Calculations on intermetallic Ti2Nb2Co5Ni [P4/mmm] (+1.5% strain along [110], no Poisson relaxation) with PBE yield a total magnetic moment per atom of 0.41 μ_B/atom.
Calculations on the zirconium palladium selenide ZrPdSe4 [P2/m] with WC (remark: doubtful: it includes the strain energy of another functional's geometry) yield an E_form of -0.74 eV/atom.
With r²SCAN, we obtain for a sheet of GaS an IP of 6.51 eV.
Calculations on LiHTa2O6 [R3] (at 5 GPa) with r²SCAN yield an average volume per atom of 9.4 Å³ per atom.
Calculations on intermetallic MnPtNi [P3m1] with PBEsol (remark: not the ground state) yield a D_calc of 13.06 g/cm3, a mean distance to the closest neighbouring atom of 2.513 Å, a unit-cell parameter a of 2.709 Å, a unit cell dimension c of 6.176 Å and an average distance from the Mn site to its 12 nearest neighbors of 2.629 Å.
Calculations on 2H-aluminum phosphide (biaxially strained by +2% in the (0001) plane) with PBEsol yield a total (electronic + ionic) dielectric constant of 10.9. Experimentally, unstrained AlP (zincblende, F-43m) has a static permittivity of 9.8 (298 K).
Calculations on Na4AgInH8 [Cmmm] with PET-OMAD-S (machine-learned potential) yield a lowest optical phonon frequency at Γ (imaginary shown as negative) of -455.9 1/cm.
With PET-OMat-S (machine-learned potential), we obtain for rhombohedral antimony (biaxially strained by +2.4% in the (0001) plane) a lowest optical phonon frequency at Γ (imaginary shown as negative) of 106.6 1/cm.
With r²SCAN, we obtain for CdZnO2 [Pmc21] (P1 order with 67% unlike pairs) an average volume per atom of 14.0 Å³ per atom.
Calculations on Hg2TeS [Cm] with PET-OMat-S (machine-learned potential) yield an E_form of -0.13 eV/atom.
Calculations on Sn3Ge5 [Cm] with PBEsol yield a calculated band gap E_g of 0.00 eV.
With PBEsol, we obtain for SSe2TeZn4 [P3m1] a B_0 of 62 GPa.
With PBEsol, we obtain for the vanadium niobium oxide VNbO4 [Cmmm] (8 GPa) a distance from V to its farthest first-shell neighbor of 1.941 Å and a relative change in volume ΔV/V_0 of -3.193 %.
With LDA, we obtain for the molybdenum chromium germanide MoCr2Ge6 [C222] (lattice fixed to that of MoCr2Si6) (remark: doubtful: the gap is so narrow that the bands may be crossed or inverted) a calculated band gap E_g of 0.04 eV.
With PET-MAD-S 1.6 (machine-learned potential), we obtain for Cd3PtSe3Te [P4/mmm] an E_form of -0.36 eV/atom.
Calculations on the tantalum aluminum carbide Ta3AlC [Pm-3m] with PBEsol yield an average volume per atom of 15.4 Å³ per atom.